First-principles data

| Formula | System | Method | Remark | Result |
|---|---|---|---|---|
| amorphous HfO2 with 6.7 OH per nm² | reaction O-[C3H9Si]* + Y(MeCp)3 → O-Y(MeCp)2* + [C3H9Si]MeCp (Y(MeCp)3 = tris(methylcyclopentadienyl)yttrium) at a full inhibitor layer of (dimethylamino)trimethylsilane (bound by SiMe3(NMe2) + H* → SiC3H9* + C2H7N; 2.5 per nm²), 1.19 nm² cell, gas at 10 Pa | transition-state theory on optB88-vdW//r2SCAN+rVV10 | not checked against measurements; from a constrained structure, not a true saddle; one patch of a glass that a learned potential made; with estimated vibrations | log10 of the rate constant of the reaction from the adsorbed state in s⁻¹ (250 °C) -24.2 |
| clean Mo(110) | reaction MoF6 → MoF4* + F* + F* at a full inhibitor layer of acetic acid (bound by AcOH → C2H3O* + O* + ½ H2; 3.9 per nm²), less one molecule per cell,, in-plane cell area 1.54 nm², pressure of the gas 10 Pa | transition-state theory on rev-vdW-DF2//r2SCAN+rVV10 | not checked against measurements; from a constrained structure, not a true saddle; other bonds change too; with estimated vibrations | log10 of the reverse rate constant in s⁻¹ (400 °C) 11.7; log10 of the reaction probability per collision (400 °C) -4.9 |
| bare Cu(111) | reaction HfCp(NMe2)3 → Hf(C5H5)(NMe2)2* + NMe2* (HfCp(NMe2)3 = (cyclopentadienyl)tris(dimethylamido)hafnium) at a full inhibitor layer of butanoic acid (bound by nPrCOOH → C4H7O2* + ½ H2; 6.1 per nm²), less one molecule per cell,, 1.48 nm² cell | r2SCAN+rVV10 | a surface atom is drawn up, over an unknown barrier; an unconfirmed saddle | Bader charge of the reacting Cu atom at the transition state 0.63 e; Bader charge of the reacting Hf atom at the transition state 2.23 e; Bader charge of the reacting N atom at the transition state -1.16 e |
| clean Ru(0001) | bis(ethylcyclopentadienyl)ruthenium adsorbed on a full inhibitor layer of imidazole (bound by imidazole → C3H3N2* + ½ H2; 4.4 per nm²), less one molecule per cell,, in-plane cell area 1.57 nm², pressure of the gas 10 Pa | transition-state theory on optB88-vdW//r2SCAN+rVV10 | not checked against measurements; with estimated vibrations | log10 of the equilibrium fractional coverage by the intact molecule, ignoring reactions (250 °C) -5.4 |
| amorphous SiO2 with a methylated surface, used as a model of SiOCH, having 2.8 Si-CH3 and 1.4 OH per square nanometer | reaction O-H* + Ru(EtCp)(dmpd) → O-Ru(dmpd)* + EtCpH (Ru(EtCp)(dmpd) = (2,4-dimethylpentadienyl)(ethylcyclopentadienyl)ruthenium), in-plane cell area 1.45 nm², pressure of the gas 10 Pa | transition-state theory on HSE06-D3(BJ)//r2SCAN+rVV10 | r2SCAN+rVV10 missed its lab check on sticking probabilities; one patch of a glass that a learned potential made; the slab may have a lower form | log10 of the net rate per site in s⁻¹, ignoring competing reactions (150 °C) -17.6; log10 of the net rate per site in s⁻¹, ignoring competing reactions (250 °C) -13.4; log10 of the net rate per site in s⁻¹, ignoring competing reactions (350 °C) -10.7; log10 of the net rate per site in s⁻¹, ignoring competing reactions (450 °C) -9.1 |
| Si0.5Ge0.5(100), with OH on each dimer's Si and H on its Ge, on alternate sides of the row | inhibitor layer of butanethiol (bound by BuSH → C4H9S* + H*, opening a bond of the surface), 1.22 nm² cell | rev-vdW-DF2//r2SCAN+rVV10 | r2SCAN+rVV10 missed its lab check on layers' densities and losses; one more molecule would fit; this layer may not form | saturation coverage (until sites run out or further molecules gain over 0.5 eV less than the first) 1.6 molecules per nm² |
| clean W(110) | bis(cyclopentadienyl)dihydridomolybdenum adsorbed on a full inhibitor layer of aniline (bound by aniline → C6H6N* + ½ H2; 2.7 per nm²), less one molecule per cell,, 1.48 nm² of surface per supercell | r2SCAN+rVV10 | not checked against measurements | molecular adsorption energy (negative if bound) -1.76 eV |
| amorphous Al2O3 with 7.2 OH/nm² | reaction O-H* + SiMe2Cl2 → O-SiMe2Cl* + HCl (SiMe2Cl2 = dichlorodimethylsilane), in-plane cell area 1.11 nm², pressure of the gas 10 Pa | transition-state theory on r2SCAN+rVV10 | this method missed its lab check on sticking probabilities; a lower path may exist; an adduct forms first, over the path's highest saddle; one patch of a glass that a learned potential made; the slab has a lower form | log10 of the reaction probability per collision (250 °C) -3.8 |
| amorphous WO3 with 4.1 OH per nm² (a model of tungsten's native oxide), carrying the product of O-H* + Mo(NMe2)4 → O-Mo(NMe2)3* + HNMe2 | H2 adsorbed, in-plane cell area 1.46 nm², pressure of the gas 10 Pa | transition-state theory on HSE06-D3(BJ)//r2SCAN+rVV10 | not checked against measurements; one patch of a glass that a learned potential made; the precursor's own reaction is doubtful | log10 of the equilibrium fractional coverage by the intact molecule, ignoring reactions (250 °C) -7.2 |
| Ge(100)-(2×1), with one H on each dimer atom | reaction Ge-H* + MoOCl4 → Ge-MoOCl3* + HCl, 1.28 nm² cell, gas at 10 Pa | transition-state theory on optB88-vdW//r2SCAN+rVV10 | r2SCAN+rVV10 missed its lab check on sticking probabilities; an electron probably moves on adsorption; the path was followed in a higher electronic state; with estimated vibrations | log10 of the net rate per site in s⁻¹, ignoring competing reactions (150 °C) 0.3; log10 of the net rate per site in s⁻¹, ignoring competing reactions (250 °C) 0.5; log10 of the net rate per site in s⁻¹, ignoring competing reactions (350 °C) 0.4; log10 of the net rate per site in s⁻¹, ignoring competing reactions (450 °C) 0.4 |
| bare TiN(100) | reaction [C6H6N]* + Cu(dmap)2 → dmap* + [C6H6N]Cu(dmap) (Cu(dmap)2 = bis(1-dimethylamino-2-propoxo)copper) at a full inhibitor layer of aniline (bound by aniline → C6H6N* + ½ H2; 4.5 per nm²), 1.78 nm² cell, gas at 10 Pa | transition-state theory on optB88-vdW//r2SCAN+rVV10 | not checked against measurements; from a constrained structure, not a true saddle; its electronic state is in doubt; with estimated vibrations | log10 of the rate constant of the reaction from the adsorbed state in s⁻¹ (250 °C) -39.1 |
| Si(100)-(2×1) with one Si–NH2 and one Si–H per dimer and all Si–NH2 sites along the same edge of the row | reaction Ru(dmbd)(CO)3 → Ru(dmbd)(CO)2* + CO (Ru(dmbd)(CO)3 = tricarbonyl(2,3-dimethylbutadiene)ruthenium), 1.18 nm² of surface per supercell | HSE06-D3(BJ)//r2SCAN+rVV10 | r2SCAN+rVV10 missed its lab check on barriers | activation barrier (from the adsorbed state) 1.67 eV; transition-state energy (relative to the separated reactants) 0.99 eV |
| β-Si3N4(0001) with 6.0 OH and 6.0 NH per nm², carrying the product of Mo(cht)(CO)3 → Mo(cht)(CO)2* + CO | H2 adsorbed, in-plane cell area 1.50 nm², pressure of the gas 10 Pa | transition-state theory on ωB97M-V//r2SCAN+rVV10 | not checked against measurements; the precursor's own reaction is doubtful; the slab has a lower form | log10 of the equilibrium fractional coverage by the intact molecule, ignoring reactions (250 °C) -7.5 |
| model native oxide of Mo: a-MoO3, 4.1 OH nm⁻² | reaction [C5H4N]H* + Ru(EtCp)2 → [C5H4N]Ru(EtCp)* + EtCpH (Ru(EtCp)2 = bis(ethylcyclopentadienyl)ruthenium) at a full inhibitor layer of pyridine (bound by pyridine → C5H4N* + H*; 2.0 per nm²), less one molecule per cell,, in-plane cell area 1.46 nm², pressure of the gas 10 Pa | transition-state theory on r2SCAN+rVV10 | not checked against measurements; a structure isn't fully relaxed; from a constrained structure, not a true saddle; one patch of a glass that a learned potential made; with estimated vibrations | log10 of the prefactor of the reaction from the adsorbed state in s⁻¹ (250 °C) 13.2; log10 of the rate constant of the reaction from the adsorbed state in s⁻¹ (250 °C) -16.6 |
| clean Ir(111) | reaction MoO2Cl2 → MoO2Cl* + Cl* at a full inhibitor layer of aniline (bound by aniline → aniline*; 1.3 per nm²), less one molecule per cell,, 1.59 nm² of surface per supercell | r2SCAN+rVV10 | not checked against measurements; an unconfirmed saddle | transition-state energy (relative to the separated reactants) -2.10 eV; activation barrier (from the adsorbed state) 0.55 eV; shift of the transition-state energy by the inhibitor (inhibited less uninhibited surface, each at its best site) 0.31 eV |
| amorphous RuO2 film on Ru(0001) bearing 3.8 OH/nm² (model of the native oxide on Ru) | reaction O-H* + Ti(NMe2)4 → O-Ti(NMe2)3* + HNMe2 (Ti(NMe2)4 = tetrakis(dimethylamido)titanium), 1.57 nm² of surface per supercell | optB88-vdW//r2SCAN+rVV10 | r2SCAN+rVV10 missed its lab check on barriers; a structure isn't fully relaxed; its electronic state is in doubt; one patch of a glass that a learned potential made | transition-state energy (relative to the separated reactants) -2.54 eV |